Computed values

wurtzite Al0.75Sc0.25N with B on 8.33% of the cation sites, (0001) film at +3% biaxial strain, one quasi-random Al32Sc12B4N48 cell, uniform polarization reversal through the layered hexagonal structure
functional: DFT (LDA)
remark: not checked against measurements
ΔEsw (switching barrier): 77.2 meV per formula unit
E_reversed − E_initial (dopants fixed in place): 10.7 meV per formula unit

the gas-phase dissociative electron attachment e⁻ + BH2(iPr) → BH(iPr)⁻ + H
functional: CCSD(T)//ωB97X-D3(BJ)
remark: not checked against measurements; a ground state's spin is unsure
thermochemical threshold at 0 K: 4.19 eV

diamond cubic silicon, substitutional rhenium impurity
functional: r²SCAN with HSE06 band edges
zero-phonon line for electron capture in charge state 0: 0.66 eV

tetragonal Al₂CaZn₂ (I4/mmm, No. 139), monocrystalline with (111) top facet, current flow in the plane of that facet and normal to [1-10], zero surface specularity
functional: r²SCAN + a Boltzmann size-effect model
remark: not checked against measurements; its bulk resistivity comes from a calculation that missed its lab check
electrical resistivity at T = 295 K for a square cross-section interconnect line with 5 nm width: 30.8 micro-ohm cm
electrical resistivity at T = 295 K for a square cross-section interconnect line with 10 nm width: 20.5 micro-ohm cm
electrical resistivity at T = 295 K for a square cross-section interconnect line with 20 nm width: 15.3 micro-ohm cm